{"formula": "melt-quenched amorphous InGaZnO4 (quench rate 270 K/ps)", "case": "O atom (bonded to 1 In, 1 Ga and 2 Zn; 3.46 Å from the defect) at interstitial H (charge +1; as a hydroxyl; nearest metals Ga at 2.3 Å, Zn at 2.5 Å, Zn at 2.7 Å, In at 2.8 Å and In at 3.5 Å)", "xc": "HSE06 on r²SCAN geometries", "remark": "such values missed their lab check; a learned potential made the glass; includes a lasting rearrangement of the glass", "quadrupole coupling C_Q of ¹⁷O [MHz]": 2.53}